First-principles data

Formula	Case	Functional	Remark	Base-10 logarithm of the forward rate per unoccupied site in s⁻¹, from the gas at 1 Torr, 150 °C	Base-10 logarithm of the forward rate per unoccupied site in s⁻¹, from the gas at 1 Torr, 250 °C	Base-10 logarithm of the forward rate per unoccupied site in s⁻¹, from the gas at 1 Torr, 350 °C	Base-10 logarithm of the forward rate constant in s⁻¹ at 150 °C, with the adsorbed state as the initial state	Base-10 logarithm of the forward rate constant in s⁻¹ at 250 °C, with the adsorbed state as the initial state	Base-10 logarithm of the forward rate constant in s⁻¹ at 350 °C, with the adsorbed state as the initial state
(110) surface of CuCl	ligand transfer Cl* + Zn(CH3)2 → CH3* + ZnCl(CH3), which hands CH3 to a top Cu atom (originally bonded to 3 Cl), lateral cell area of 1.60 nm²	transition-state theory on ωB97M-V//r2SCAN+rVV10	r2SCAN+rVV10 missed its lab check on barriers; a lower path may exist; the products lie above the transition state; the whole slab distorted, so it may not be the real surface	-4.2	-3.1	-2.4	5.3	6.9	8.0